Simulation summary

* VMoS3Se in P3m1: PBE+D3(BJ) lattice parameter a 3.182 Å, c lattice constant 11.92 Å
* Ni2LaAs2 in P4/nmm, Si incorporated on the As sublattice (5-fold site), 12.5% Si: PBE lattice parameter a 4.258 Å, c lattice constant 9.509 Å, mean distance between the dopant and its 5 nearest neighbours 2.352 Å, ΔV/V (per-atom volumes) -0.447 %